Computed values

Si on Hf's site next to a vacancy of Hf in monoclinic HfO2 (space group P21/c) was studied in PBE0 (remark: Si_Hf–v_Hf(-4) may not be converged; Si_Hf–v_Hf can rearrange into a lower defect), where its (4-/3-) level relative to the valence band maximum equals 2.18 eV.

A substitutional Zr impurity at the La site in orthorhombic Bi2La4S9 (space group Pnma) (Wyckoff 4c, x = 0.05, y = 0.25, z = 0.24, in the chemical potential limit that most favors the defect) was studied in r2SCAN+rVV10 with HSE06 band edges, where its formation energy E_f of the defect with charge +1 for a Fermi level at the top of the valence band equals 0.19 eV and its formation energy E_f of the defect with charge -1 for a Fermi level at the top of the valence band equals 3.30 eV.

Within r²SCAN, the (10-11) surface of Nb3VSn2C2 (space group P3m1) (ending in Sn over Nb and C) is found to have a work function of 3.83 eV.

the rhombohedral InCdPSe (11-20) surface (space group R3m) (InCdPSe-terminated, with InCdPSe beneath) was studied in r2SCAN+rVV10, where its outward relaxation of surface In atoms relative to the slab center equals -0.54 Å, its outward relaxation of surface Se atoms relative to the slab center equals 0.27 Å, its outward relaxation of surface Cd atoms relative to the slab center equals -0.39 Å and its outward relaxation of surface P atoms relative to the slab center equals 0.20 Å.

Sr on Ag's site in Ag2MgSiSe3S (space group Cm) was studied in HSE, where its (0/1+) level relative to the valence band maximum equals 1.86 eV and its (0/1+) level's depth below the conduction band minimum equals 0.04 eV.

The (0001) surface of SrCaCu2As2 (space group P-3m1) (ending in half a plane of Ca over CuAs, from the bulk band edges) was studied in r²SCAN (remark: The ionisation energy lies outside the usual range, so it may be wrong), where its valence band maximum below the vacuum level equals 1.39 eV.

A Sr monovacancy in orthorhombic strontium bismuth niobate (space group Cmc21) was studied in r2SCAN with HSE06 band edges (remark: further charges may be stable), where its (2+/3+) level relative to the valence band maximum equals 0.62 eV, its (2+/3+) level's depth below the conduction band minimum equals 3.02 eV, its (2-/2+) level relative to the valence band maximum equals 0.88 eV and its (2-/2+) level's depth below the conduction band minimum equals 2.76 eV.

Within r2SCAN+rVV10, the monoclinic Zn2Ba3P4 (20-1) surface (space group C2/m) (terminated by half a layer of Ba, with P beneath) is found to have an outward relaxation of surface Ba atoms relative to the slab center of -0.25 Å.

A substitutional P impurity at the Si site in trigonal GeSiO4 (space group P3121) was studied in r2SCAN with HSE06 band edges, where its (1-/1+) level relative to the valence band maximum equals 5.44 eV and its (1-/1+) level's depth below the conduction band minimum equals 1.07 eV.

A substitutional S impurity at the O site in cubic dysprosia was studied in DD-RSH-CAM (remark: further charges may be stable; 4f levels left out), where its (2-/1-) level relative to the valence band maximum equals 6.66 eV and its (2-/1-) level's depth below the conduction band minimum equals 0.25 eV.

The (0001) surface of LaRu3Si2 (space group P6/mmm) (ending in half a plane of LaSi2 over 3 Ru) was studied in r²SCAN, where its work function equals 3.42 eV.

A N monovacancy neighboring a substitutional B impurity at the Si site in β-silicon nitride was studied in HSE (remark: B_Si–v_N(-4) can rearrange into a lower defect; the host may rearrange around B_Si–v_N(-4); B_Si–v_N(-4) may not be converged; shallow levels aren't counted), where its most negative thermodynamically stable charge state equals -4 e.